First-principles data

## ordered Sn0.5Ge0.5Se2, antimony atom occupying a tin lattice site in a sheet, with 16.7% antimony
DFT (PBEsol) results
work function: 5.42 eV

## RuNi3Cu2 (11-20) surface [P3m1], d_slab = 5.1 Å
DFT (PBEsol) results
work function: 4.55 eV

## CaPt2GeSi [P4/nmm], (100) surface, 12.7 Å film
r2SCAN+SOC results
work function: 4.05 eV

## FeB-type ZrGe (110) surface, d_slab = 6.8 Å
optB86b-vdW results
work function: 3.82 eV